First-principles data

Crystal & Space group & System & measured & Functional & Remark & Result \\
\hline
tetragonal Ag₆Cr₂O₈BrCl & P4mm & - & - & LDA & doubtful & mh* (harmonic average over directions) 0.979 m₀ \\
TaRe2 & I4/mmm & (110) surface, 4.5 Å film & - & PET-MAD-S 1.6 (machine-learned potential) & - & γ_surf 2.88 J/m² \\
tetragonal WMoCuAl₅ & P4/mmm & neutral copper antisite on the molybdenum site, 32-atom simulation cell & - & r2SCAN & - & DOS within ~0.4 eV of EF 0.226 states/eV per atom \\
pyrite-type CdSe₂ & - & (001) surface, 10.1 Å thick & - & PBE0@PBE & - & calculated bandgap 2.04 eV \\
MgO & Fm-3m & (001) surface, 6.3 Å film & MgO (Fm-3m): ionisation energy = 9.1 eV (UPS) & HSE06@PBE & - & ionisation energy 6.50 eV \\
tetragonal Tl₂SbBi & P4/mmm & - & - & PBEsol & - & DOS within ~0.4 eV of EF 0.529 states/eV per atom \\
monoclinic WMo₆ & C2/m & (001) surface, 15.7 Å thick & - & r2SCAN & - & DOS within ~0.2 eV of EF 0.732 states/eV per atom \\
RuPdZnPb & P4mm & (110) surface, 9.1 Å film & - & PBEsol & - & electron work function 4.43 eV \\
cubic ReO3 & Pm-3m & - & - & r2SCAN & doubtful: the k-mesh, or the interpolation on it, may be too coarse & DOS within ~0.4 eV of EF 0.245 states/eV per atom \\
monoclinic Ge₂BiSbTe₄Se & Cm & - & - & SevenNet-0 (machine-learned potential) & - & highest zone-center phonon frequency of the computed cell 155.7 cm^-1 \\
Pt3SSe5 & P31m & sheet, 1 layer & - & HSE06 & doubtful & ionisation energy 6.36 eV \\
orthorhombic WHfO₄ & Pmmm & (010) surface, 10.3 Å thick & - & PBE & - & calculated bandgap 0.00 eV \\